PdIn2F5 (P4/mmm), +2% (001) biaxial strain / LAK / DOS near EF (about ±0.2 eV) 0.066 states/eV per atom